We ran rev-vdW-DF2 on SiH2SiH2 adsorbed on Co/Si-terminated CoSi(100) and found that its smallest bond length between Si of the adsorbate and Co of the surface is 2.25 angstrom, its minimum Si-Si bond length between adsorbate and surface is 2.34 angstrom, its smallest bond length between H of the adsorbate and Co of the surface is 1.53 angstrom, its d_max(Si-H) within the adsorbate is 1.84 angstrom and its Si-Si bond length of the adsorbed species is 2.35 angstrom.

When the SiClF adsorbate on the Co/Si-terminated CoSi2(110) facet is calculated with rev-vdW-DF2, the smallest bond length between Si of the adsorbate and Co of the surface is 2.19 angstrom, the minimum Si-Si bond length between adsorbate and surface is 2.42 angstrom, the intramolecular F–Si bond length of the adsorbed species is 1.61 angstrom and the intramolecular Si–Cl bond length of the adsorbed species is 2.07 angstrom.

We ran rev-vdW-DF2 on atomic Si on Co(0001) and found that its smallest bond length between Si of the adsorbate and Co of the surface is 2.24 angstrom.